Calculated properties

RPBE gives a substitutional Nb impurity at the Zr site (site 2 of 2) in orthorhombic HfZr$_{3}$O$_{8}$ (hafnium zirconium oxide) (Pmm2, orthorhombic) (1/12 substitution) a cell spin magnetic moment of 1 μB and a maximum site-projected spin moment of 0.742 μB.
PBEsol predicts that a neutral vacant S site in tungstenite (WS$_{2}$) (P6$_{3}$/mmc, hexagonal) (supercell size: 24 atoms) has a theoretical largest gap near E$_{F}$ of 0.423 eV and a theoretical HOMO-LUMO gap of 0.423 eV. When undoped WS2 (P63/mmc) is measured, the band gap is 1.4 eV (bulk, indirect).
LDA predicts that the (0001) surface of rhombohedral YOF (R-3m) (18.8 Å film) has an electron affinity χ of 2.10 eV.
PBE predicts that hexagonal intermetallic NiFe$_{2}$Co (P-6m2, hexagonal) has a lattice parameter a of 2.504 Å, a lattice parameter c of 8.311 Å, a density ρ of 8.440 g/cm3, a mean NN distance of 2.504 Å and a mean interatomic distance between iron and its 12 nearest neighbouring atoms of 2.517 Å.